1. α-cristobalite SiO2(101) with 4.9 Q³ silanols/nm², Cl atom (in Cl2HfO; bonded to Hf; accepting an H bond from O; one of 2 alike) of the adsorbed product of the step O-HfCl3* + O → O-HfOCl2* + Cl (earlier: HfCl4 binds at O-H and loses Cl as HCl), surface coverage 0.61 nm⁻²: PBEsol ΔSCF on r2SCAN+rVV10 geometries (remark: not checked against measurements; the product may have lower forms) Cl 2p3/2 core-level shift with respect to Hf-bound Cl in gaseous HfCl4 -1.11 eV
2. Ru(0001)-(2×2) with 0.25 ML of O in hcp sites, Cl atom (bonded to Ti, and to Ru of the surface; one of 2 alike) of intact adsorbed TiCl4, surface coverage 0.99 nm⁻²: RPBE ΔSCF on r2SCAN+rVV10 geometries (remark: not checked against measurements; partly dissociated, with a bond stretched by over 18%; at best metastable, as a reacted form is lower; a bond of the surface opens) BE(Cl 2p3/2) + Φ(adsorbate-free surface) − BE(Cl 2p3/2, Cl bonded to Ti in TiCl4 gas) -2.62 eV
3. bare β-Si3N4 (0001) surface, Cl atom (in Cl3Si; bonded to Si, and to Si of the surface) of reacted SiCl4 (split into Cl3Si (on N and Si) and Cl (on Si)), surface coverage 0.67 nm⁻²: HSE06 ΔSCF on r2SCAN+rVV10 geometries (remark: not checked against measurements; the surface is metastable, as it has a lower form; other products may be lower) Cl 2p3/2 core-level shift with respect to Si-bound Cl in gaseous SiCl4 -0.07 eV
4. clean NiSi(010) surface (indexed in Pnma with b as the shortest axis), Cl atom (bonded to Si of the surface; one of 2 alike) of reacted SnCl4 (split into Cl2Sn (on Ni and Si) and 2 × Cl (on Si)), surface coverage 0.89 nm⁻²: RPBE ΔSCF on r2SCAN+rVV10 geometries (remark: not checked against measurements; the thin slab distorts; the surface is metastable, as it has a lower form; other products may be lower) BE(Cl 2p3/2) + Φ(adsorbate-free surface) − BE(Cl 2p3/2, Cl bonded to Sn in SnCl4 gas) -2.88 eV
5. pristine molybdenum (110) substrate, Cl atom (bonded to Al, and to Mo of the surface) of intact adsorbed AlCl3, surface coverage 0.89 nm⁻²: RPBE ΔSCF on r2SCAN+rVV10 geometries (remark: not checked against measurements; at best metastable, as a reacted form is lower) BE(Cl 2p3/2) + Φ(adsorbate-free surface) − BE(Cl 2p3/2, Cl bonded to Al in AlCl3 gas) -2.97 eV
6. CoSi2(111) (bare, Si-Co-Si termination), Cl atom (bonded to Hf; one of 2 alike) of intact adsorbed HfCl4, surface coverage 0.91 nm⁻²: RPBE ΔSCF on r2SCAN+rVV10 geometries (remark: not checked against measurements; at best metastable, as a reacted form is lower) BE(Cl 2p3/2) + Φ(adsorbate-free surface) − BE(Cl 2p3/2, Cl bonded to Hf in HfCl4 gas) -2.66 eV
7. hydrogen-passivated Si(100)-2×1 surface with a single H on every dimer atom, Cl atom (in Cl5Si2; bonded to Si; one of 5 alike) of the adsorbed product of the step Si-H* + Si2Cl6 → Si-Si(SiCl3)Cl2* + HCl (SiCl3 = trichlorosilyl), surface coverage 0.85 nm⁻²: PBEsol ΔSCF on r2SCAN+rVV10 geometries (remark: not checked against measurements; the product may have lower forms) Cl 2p3/2 core-level shift with respect to Si-bound Cl in gaseous Si2Cl6 -1.60 eV
8. bare (110) face of NiAl, Cl atom (bonded to Al and 2 Ni of the surface) of reacted PCl3 (split into P (on Al and Ni) and 3 × Cl (on Al and Ni)), surface coverage 1.08 nm⁻²: RPBE ΔSCF on r2SCAN+rVV10 geometries (remark: not checked against measurements; other products may be lower) BE(Cl 2p3/2) + Φ(adsorbate-free surface) − BE(Cl 2p3/2, Cl bonded to P in PCl3 gas) -2.71 eV
9. amorphous Al2O3 with 7.2 OH per nm², Cl atom (bonded to Si; Cl-Si 2.03 Å; one of 4 alike) of intact adsorbed Si2Cl6, coverage 0.90 per nm²: HSE06 ΔSCF on r2SCAN+rVV10 geometries (remark: not checked against measurements; one small patch, and a learned potential made the glass; the surface is metastable, as it has a lower form; a bond of the surface opens) Cl 2p3/2 core-level shift with respect to Si-bound Cl in gaseous Si2Cl6 -1.66 eV
10. pristine iridium (111) substrate, Cl atom (bonded to Al, and to Ir of the surface; one of 2 alike) of intact adsorbed AlCl3, surface coverage 0.98 nm⁻²: PBEsol ΔSCF on r2SCAN+rVV10 geometries (remark: not checked against measurements) BE(Cl 2p3/2) + Φ(adsorbate-free surface) − BE(Cl 2p3/2, Cl bonded to Al in AlCl3 gas) -2.30 eV
11. bare amorphous InGaZnO4 substrate, Cl atom (bonded to Zr) of intact adsorbed ZrCl4, surface coverage 0.86 nm⁻²: r2SCAN ΔSCF on r2SCAN+rVV10 geometries (remark: not checked against measurements; one small patch, and a learned potential made the glass) Cl 2p3/2 core-level shift with respect to Zr-bound Cl in gaseous ZrCl4 -1.77 eV, initial-state term of ΔEB(Cl 2p3/2) relative to Cl attached to Zr in ZrCl4 gas -0.65 eV, Cl 2p3/2 core-level shift minus its initial-state part, relative to Cl bonded to Zr in gas-phase ZrCl4 -1.12 eV
12. pristine cobalt (0001) substrate, Cl atom (in AlCl; bonded to Al) of reacted AlCl3 (split into AlCl (on Co) and 2 × Cl (on Co)), surface coverage 1.19 nm⁻²: PBEsol ΔSCF on r2SCAN+rVV10 geometries (remark: not checked against measurements; other products may be lower) BE(Cl 2p3/2) + Φ(adsorbate-free surface) − BE(Cl 2p3/2, Cl bonded to Al in AlCl3 gas) -2.44 eV
13. a-HfO2 (6.7 OH/nm²), Cl atom (bonded to 3 F, and to O of the surface) of intact adsorbed ClF3, surface coverage 0.84 nm⁻²: PBEsol ΔSCF on r2SCAN+rVV10 geometries (remark: not checked against measurements; one small patch, and a learned potential made the glass; at best metastable, as a reacted form is lower; less sure, as electrons probably drifted into a level that the hole pulls down) EB(Cl 2p3/2) − EB(Cl 2p3/2 of Cl bonded to 3 F in gas-phase ClF3) -4.73 eV
14. pristine copper (111) substrate, Cl atom (bonded to 3 Cu of the surface) of the adsorbed product of the step MoOCl4 → MoOCl3* + Cl*, surface coverage 1.14 nm⁻²: PBEsol ΔSCF on r2SCAN+rVV10 geometries (remark: not checked against measurements; may be in another magnetic state; the product may have lower forms) BE(Cl 2p3/2) + Φ(adsorbate-free surface) − BE(Cl 2p3/2, Cl bonded to Mo in MoOCl4 gas) -2.58 eV
15. NH2/NH3-terminated AlN(0001) (3:1, one adsorbate on each top Al atom), Cl atom (bonded to B; accepting 2 H bonds from N; one of 3 alike) of intact adsorbed BCl3, surface coverage 1.00 nm⁻²: r2SCAN ΔSCF on r2SCAN+rVV10 geometries (remark: not checked against measurements; the slab has an unscreened polarization field) Cl 2p3/2 core-level shift with respect to B-bound Cl in gaseous BCl3 -3.89 eV, initial-state term of ΔEB(Cl 2p3/2) relative to Cl attached to B in BCl3 gas -2.54 eV, Cl 2p3/2 core-level shift minus its initial-state part, relative to Cl bonded to B in gas-phase BCl3 -1.35 eV
16. θ-TaN(0001), with a full layer of NH in the places of the next N, Cl atom (in Cl3Hf; bonded to Hf; accepting an H bond from N; one of 3 alike) of the adsorbed product of the step N-H* + HfCl4 → N-HfCl3* + HCl, coverage 1.12 per nm²: r2SCAN ΔSCF on r2SCAN+rVV10 geometries (remark: not checked against measurements; an idealized termination; the slab is probably too thin, so it may be 0.4 eV off; the product may have lower forms) BE(Cl 2p3/2) + Φ(adsorbate-free surface) − BE(Cl 2p3/2, Cl bonded to Hf in HfCl4 gas) -5.21 eV, Cl 2p3/2 binding-energy shift excluding final-state relaxation, relative to Cl bound to Hf in gaseous HfCl4 and aligned to the vacuum level by adding the adsorbate-free work function -3.44 eV, screening term in ΔEB(Cl 2p3/2) relative to Hf-bound Cl in HfCl4(g), with the adsorbate-free work function φ added to the Fermi-referenced EB -1.77 eV
17. hydroxylated (0001) surface of wurtzite ZnO with 5.6 bridging OH groups per nm², Cl atom (in ClH2Si; bonded to Si) of the adsorbed product of the step O-H* + SiH2Cl2 → O-SiH2Cl* + HCl, surface coverage 0.92 nm⁻²: PBEsol ΔSCF on r2SCAN+rVV10 geometries (remark: not checked against measurements; the slab has an unscreened polarization field; the product may have lower forms) Cl 2p3/2 core-level shift with respect to Si-bound Cl in gaseous SiH2Cl2 -2.99 eV
18. pristine rhodium (111) substrate, Cl atom (bonded to 3 Rh of the surface) of reacted SiMe2Cl2 (split into C2H6ClSi (on Rh) and Cl (on Rh)), surface coverage 1.01 nm⁻²: r2SCAN ΔSCF on r2SCAN+rVV10 geometries (remark: not checked against measurements; other products may be lower) core-level Cl 2p3/2 binding-energy shift (relative to Cl bonded to Si in gaseous SiMe2Cl2, after adding the adsorbate-free surface's work function) -2.04 eV, initial-state part of the Cl 2p3/2 shift (relative to Cl bonded to Si in gaseous SiMe2Cl2, after adding the adsorbate-free surface's work function) 1.51 eV, final-state (screening) part of the Cl 2p3/2 shift (relative to Cl bonded to Si in gaseous SiMe2Cl2, after adding the adsorbate-free surface's work function) -3.55 eV
19. bare Ge(100), with buckled dimers (p(2×2)), Cl atom (in Cl3Hf; bonded to Hf, and to Ge of the surface) of the adsorbed product of the step HfCl4 → HfCl3* + Cl*, coverage 0.78 per nm²: PBEsol ΔSCF on r2SCAN+rVV10 geometries (remark: not checked against measurements; the product may have lower forms) Cl 2p3/2 core-level shift with respect to Hf-bound Cl in gaseous HfCl4 -2.03 eV
20. bare RuAl(110), Cl atom (bonded to Si, and to Ru of the surface) of intact adsorbed SiMe3Cl, coverage 1.00 per nm²: r2SCAN ΔSCF on r2SCAN+rVV10 geometries (remark: not checked against measurements; at best metastable, as a reacted form is lower) core-level Cl 2p3/2 binding-energy shift (relative to Cl bonded to Si in gaseous SiMe3Cl, after adding the adsorbate-free surface's work function) -0.66 eV, initial-state part of the Cl 2p3/2 shift (relative to Cl bonded to Si in gaseous SiMe3Cl, after adding the adsorbate-free surface's work function) 1.73 eV, final-state (screening) part of the Cl 2p3/2 shift (relative to Cl bonded to Si in gaseous SiMe3Cl, after adding the adsorbate-free surface's work function) -2.39 eV
21. bare MgO(100), Cl atom (bonded to Al, and to Mg of the surface; one of 2 alike) of intact adsorbed AlCl3, coverage 0.71 per nm²: PBEsol ΔSCF on r2SCAN+rVV10 geometries (remark: not checked against measurements) Cl 2p3/2 core-level shift with respect to Al-bound Cl in gaseous AlCl3 -2.58 eV